First-principles data

Crystal, System, Functional, Remark, Result
neutral Se atom interacting with a neutral Os atom in vacuum, "lowest electronic state found, relative to the separate atoms", scalar-relativistic CCSD(T), not checked against measurements, pair potential V(r) at r = 0.5 Å 3056.8 eV; pair potential V(r) at r = 0.6 Å 1594.7 eV; pair potential V(r) at r = 0.7 Å 889.2 eV; pair potential V(r) at r = 0.8 Å 528.2 eV; pair potential V(r) at r = 0.9 Å 325.5 eV; pair potential V(r) at r = 1 Å 204.0 eV
Ni substituting for Al at the coincidence interface of NiAl(110) with Si-terminated 3C-SiC(111), "one antisite atom per 1.16 nm², matched at 10:14 surface cells, rotated by 10.9°, SiC strained by 1.4% and -0.6%", RPBE, "the same calculation in r2SCAN missed its lab check; an idealized interface, with no sites tried inside the SiC", "Rice–Wang cohesion change ΔW_sep per antisite atom on the NiAl fracture surface (negative means embrittling, positive means strengthening) 0.33 eV"